Computed values

We ran PBEsol on Pt$_{2}$PdCoSi$_{4}$ (Pm, no. 6) and found that its mass density is 9.983 g/cm^3, its average nearest-neighbour interatomic distance is 2.351 Å, its unit cell dimension a is 5.384 Å, its b is 3.484 Å, its unit cell dimension c is 5.922 Å and its lattice angle β of the conventional cell is 90.27 deg. When ScTaO$_{4}$ (Cmc2$_{1}$, no. 36) is calculated with r2SCAN, the cell volume per atom is 12.7 Å³/atom. When CaZr$_{2}$Pb$_{2}$ (P4/nmm, no. 129) is calculated with MACE-MPA-0 (machine-learned potential) (remark: without LO-TO splitting), the maximum zone-center phonon frequency (no LO-TO splitting) is 144 1/cm. We ran WC on TiGeO4 (Pmn21) (remark: doubtful: it includes the strain energy of another functional's geometry) and found that its E$_{f}$ is -2.41 eV/atom.